According to HSE06 on r²SCAN geometries, a Zn atom (bonded to 5 O at 1.96 to 2.35 Å) in In-Ga-Zn oxide (amorphous, 4:1:1 metal atomic ratio) (quenched structure 5, no defects) (remark: such values missed their lab check; a learned potential made the glass) has a C_Q (e²qQ/h) of ⁶⁷Zn of 11.4 MHz.
At the ωB97M-V//ωB97X-D3(BJ) level, the reactant complex (RC) for the abstraction ScCl3(g) + GeH3(g) → ScCl2(g) + GeH3Cl(g) (in the doublet electronic state) (remark: not checked against measurements) shows a ΔH(298 K) relative to separated reactants of -41.6 kJ/mol.
At the r2SCAN meta-GGA level, vacancy-assisted W migration in trigonal Ni2Al3 (P-3m1) (on the Ni sublattice, in a pair with one Ni vacancy) (remark: not checked against measurements) shows a binding energy of the solute–vacancy pair (positive values mean binding) of 0.92 eV.
According to r²SCAN+rVV10, polar orthorhombic (Pca21) Hf0.5Zr0.5O2 with Gd on 12.5% of the cation sites and compensating vacancies on 3.12% of the O sites (polar-phase (111) in-plane lattice, ε∥ = -2%, this phase in its lowest-energy epitaxial orientation, single quasirandom Hf14Zr14Gd4O62 supercell) (remark: not checked against measurements) has an energy above the polar Pca2_1 film of -0.1 meV per formula unit.
According to r2SCAN meta-GGA, a nearest-neighbor B_{Ge}–V_{Si} pair in zinc-blende SiGe (an ordered alloy, charge 0, C3v symmetry, local vibrational mode: the highest of 3, 2-fold degenerate) (remark: may depend on the cell's size and k-points) has a fraction of the mode's kinetic energy localized on the defect's B atom of 0.80, a maximum kinetic energy distribution (KED) fraction among the 3 silicon atoms 2.03 Å from the defect's boron of 0.07, a squared amplitude of the normalized mass-weighted eigenvector on a Si atom 2.03 Å from the defect B, 2nd largest of 3 such values of 0.07 and a mode KE fraction on one Si at 2.03 Å from defect B (3rd highest of 3 values) of 0.07.
At the r²SCAN on r²SCAN+rVV10 geometries level, a C atom (in C2H3O2; bonded to 2 O and C) of the adsorbed product of the step OH* + AcOH → OAc* + H2O on TiO2(001) (anatase, hydroxylated, terminal OH at 4.7 nm⁻²) (adsorbed at a surface density of 0.78 × 10¹⁴ per cm²) (remark: the real surface's full reconstruction is left out; the product may have lower forms; less sure, as electrons probably drifted into a level that the hole pulls down) shows a Bader charge on C in the core-hole state, including the charge of the hole of 0.49 e and a gain in QTAIM electron population of the adsorbate due to the core hole (exaggerates the charge transfer) of 0.27.
At the rev-vdW-DF2 level, the band of the O-H stretch of hydrogen-bonded OH bonded to Hf and Si (one mode per cell) at the reacting site after the step Hf-O-H* + InMe3 → Hf-O-InMe2* + CH4 (earlier: HfCl4 binds at O-H and loses Cl as HCl, then H2O replaces the grafted group's Cl with OH, releasing HCl (three times)) on α-cristobalite SiO2(101) with 4.9 single silanols per nm² (1.6 nm² cell) (remark: not checked against measurements; the product may have lower forms) shows an out-of-plane IR intensity per cell of 26 km/mol.
At the RPBE//r²SCAN+rVV10 level, the reaction O-H* + ZrCp(NMe2)3 → O-Zr(C5H5)(NMe2)2* + HNMe2 (first ligand exchange) on α-Al2O3(0001) after chlorination, bearing 5.1 terminal Cl and 5.1 bridging OH per nm² (surface supercell of 1.37 nm²) (remark: r2SCAN+rVV10 missed its lab check on barriers; a higher saddle may lie on the way; a lower path may exist; the saddle covers only a later part of the step) shows an activation energy from an intermediate of 6.10 eV and a transition-state energy relative to the separated reactants of 4.75 eV.